{"compound": "YSi₂ (yttrium disilicide)", "system": "(10-11) film, thickness ~8 Å, Ge replacing the outermost Si atoms", "method": "HISS", "WF [eV]": 4.04}
{"compound": "W₇Ag", "space_group": "Cmmm, no. 65", "system": "(010) surface, 4.4 Å thick film", "method": "r²SCAN", "WF [eV]": 4.59}
{"compound": "Pt₇SnSb₂", "space_group": "I4/mmm, no. 139", "system": "(100) surface, 4.0 Å thick film", "method": "rev-vdW-DF2", "WF [eV]": 5.20}
{"compound": "MgGa3", "space_group": "Pm-3m", "system": "(111) surface, 7.2 Å film", "method": "r2SCAN+SOC", "WF [eV]": 4.03}
{"compound": "WSiC2", "space_group": "R3m", "system": "(11-20) surface, 4.6 Å film", "method": "r²SCAN", "WF [eV]": 4.62}
{"compound": "SrScP", "space_group": "P4/nmm", "system": "(100) surface, 22.9 Å film", "method": "MS1", "WF [eV]": 3.14}
{"compound": "FeCo₄Ni₈", "space_group": "C2/m, no. 12", "system": "(100) surface, 7.8 Å thick film", "method": "AM05", "WF [eV]": 3.91}
{"compound": "CaNiAsN", "space_group": "P4/nmm", "system": "(100) surface, 5.5 Å film", "method": "LDA", "WF [eV]": 3.10}